Calculated properties

Mo segregant at the N-terminated Ir(111)/TiN(111) coincidence interface (one solute atom per 1.02 nm², with TiN strained 0.8% and 0.8% to fit a 16:13 surface-cell match at 13.9° rotation) was studied in r2SCAN meta-GGA (remark: this method missed its lab check; an idealized interface, with no sites tried inside the TiN), where its change in Griffith work of interfacial separation per solute atom (Rice-Wang, negative if embrittling), solute on the TiN fracture surface equals 1.49 eV and its shift in the work of separation per unit interface area due to segregation, for cleavage leaving the solute on TiN equals 0.23 J/m^2.

Within r2SCAN meta-GGA, an O atom (bonded to 3 In and 1 Zn; 3.68 Å from the defect) at interstitial H (charge -1; as H on metal; nearest metals Zn at 1.7 Å, Zn at 2.0 Å, In at 2.0 Å, In at 2.8 Å and Zn at 3.3 Å) in amorphous In-Zn-O with In:Zn = 1:2 (remark: such values missed their lab check; a learned potential made the glass; it may ionize in a larger cell; usually not the lowest form at this charge) is found to have a ¹⁷O NMR quadrupolar coupling parameter C_Q of -2.67 MHz and an electric field gradient asymmetry parameter of 0.47.

Within r2SCAN meta-GGA, Zr substituting for Al at the Σ5 (210)[001] symmetric tilt grain boundary in CsCl-type NiAl (88-site bicrystal, 5.7 Å wide at its narrowest, GBs every 14 Å, one Zr atom per 0.37 nm² of GB, strained along the GB normal at 0 K with lateral lattice constants fixed, ε = 0 at the pristine bicrystal length, positive = tensile) is found to have a normal traction at 14.25% strain of 17.1 GPa and a normal traction at 18% strain of 13.0 GPa.

Re migration by the interstitial mechanism in TiB2 (P6/mmm) was studied in optB86b-vdW on r²SCAN geometries (remark: not checked against measurements), where its migration barrier within the (001) plane equals 0.62 eV, its E$_m$ (3D) equals 1.47 eV, its ΔE (true interstitial − most stable form, on a host atom's site) equals 0.12 eV and its diffusion barrier between interstitial sites, excluding paths that rest on a host atom's site equals 0.50 eV.

The point defect $\mathrm{Li_{Ga}}$ in GaP (gallium phosphide) (charge -1, spin 1/2, about C3v symmetry, nucleus: Ga with 4 P at 2.33 to 2.38 Å, 6.01 Å from the atom with the most spin, mean of 3 alike) was studied in HSE06 hybrid DFT, where its Voronoi spin population of the atom equals 0.009 electrons, its site-projected net spin of p character (PAW sphere) equals 0.008 electrons and its d contribution to the site's PAW-sphere spin magnetisation equals 0.002 electrons.

The point defect $\mathrm{Ta_{Ga}}$ in GaAs (gallium arsenide) (charge +1, spin 1/2, about D2d symmetry, nucleus: Ga with 4 As at 2.45 Å, 8.02 Å from the atom with the most spin, mean of 8 alike) was studied in HSE06 hybrid DFT (remark: the isotropic part lacks core polarization), where its Fermi contact term for ⁶⁹Ga equals 4.19 MHz and its anisotropic part (A∥ − a$_{iso}$)/2 of the ⁶⁹Ga hyperfine interaction equals 0.21 MHz.

Within DD-PBE0 on HSE06 geometries, the point defect $\mathrm{W_{Zr}}$ in monoclinic zirconia (charge 0, spin 1, about C1 symmetry, nucleus: Zr with 7 O at 2.06 to 2.26 Å, 3.45 Å from the atom with the most spin) is found to have a Voronoi spin population of the atom of 0.006 electrons.

Within BEEF-vdW on rescaled rev-vdW-DF2 geometries, the TiSi(210) slab with one Pd atom substituted at the Ti site 5.1 Å below its Si/Ti-terminated surface (axes b < c < a) (remark: the same calculation in rev-vdW-DF2 missed its lab check on pure metals) is found to have a substitution energy E$_{sub}$ (Pd on the Ti site, elemental solid reference states) of 1.77 eV.

the acetic acid-aided breaking of the Si-N bond in SiF$_3$-N(SiH$_3$)$_2$, a cluster representing silicon nitride, by water in aqueous solution (3 extra explicit H2O, [etchant] = 1 M, associative pathway) was studied in ωB97M-V/C-PCM//B3LYP-D4 (remark: this method missed its lab check), where its G$_{rel}$ of the reactant complex (RC) at 25 °C, with the infinitely separated reactants set to zero equals 32.2 kJ/mol, its free energy of the Si–O bond-forming transition state TS1 relative to the isolated reactants at 25 °C equals 43.5 kJ/mol, its free-energy difference at 25 °C (first intermediate, an adduct, minus separated reactants) equals 13.9 kJ/mol, its second-intermediate free energy referenced to the free reactants (adduct, 25 °C) equals 22.0 kJ/mol, its free energy of the H-transfer transition state TS3 relative to the isolated reactants at 25 °C equals 34.3 kJ/mol and its free energy of adduct intermediate IM3 with respect to the isolated reactants at 25 °C equals 18.6 kJ/mol.

Within HSE06 hybrid DFT, a-Al$_2$O$_3$/a-Si$_3$N$_4$ interface with a nearby nitrogen vacancy (5.2 Å deep in the a-Si$_3$N$_4$ layer measured from interface 2, bonded to 3 Si) (remark: one site in one model; a metastable level; this method missed its lab check) is found to have a vertical charge transition level above the VBM of amorphous Si$_3$N$_4$ (charge -1 → -2) of 3.88 eV, a Franck-Condon relaxation energy in charge state -2 after the vertical transition from -1 of 0.62 eV, a vertical charge transition level above the VBM of amorphous Si$_3$N$_4$ (charge -2 → -1) of 2.40 eV, a Franck-Condon relaxation energy in charge state -1 after the vertical transition from -2 of 0.86 eV and a configuration-coordinate difference ΔQ between the -1 and -2 charge states of 1.8 amu^½ Å.

Within ωB97M-V/SMD//B3LYP-D4, Ge-Se bond breaking by HCl(aq) in GeSe modeled as a GeH$_2$(OH)-SeGeH$_3$ cluster (3 additional explicit water molecules, 1 M preassociated etchant, associative pathway) (remark: this method missed its lab check) is found to have an overall free-energy barrier ΔG‡ (25 °C, largest climb from the reactants or any earlier minimum) of 57.3 kJ/mol and a lg(k/s⁻¹) per bond from Eyring theory at 25 °C and c(preassociated etchant) = 1 mol/L of 2.8.

The point defect $\mathrm{N_{B}}$ in BN (boron nitride) (F$\bar{4}$3m) (M$_{tot}$ = 1 μ_B at q = -1, M$_{tot}$ = 0 μ_B at q = -2, metastable state at q = -1) was studied in HSE06 hybrid DFT (remark: such values missed their lab check), where its free-to-bound emission linewidth at 0 K (hole capture in charge state -2) equals 0.57 eV.